Calculated properties

At the transition-state theory on r2SCAN+rVV10 level, the reaction H(g) + SiH2Cl* → SiH2* + HCl(g) (abstraction by a radical) at a surface C atom on diamond (110) (H-terminated apart from the reacting site) (neighbouring C site occupied by H, cell area 1.07 nm²) (remark: this method missed its lab check on barriers) shows a common logarithm of the barrier-crossing frequency per free site, in s⁻¹, from the gas at 1 Torr and 700 °C of 4.1, a common logarithm of the barrier-crossing frequency per free site, in s⁻¹, from the gas at 1 Torr and 900 °C of 4.3 and a common logarithm of the barrier-crossing frequency per free site, in s⁻¹, from the gas at 1 Torr and 1100 °C of 4.5.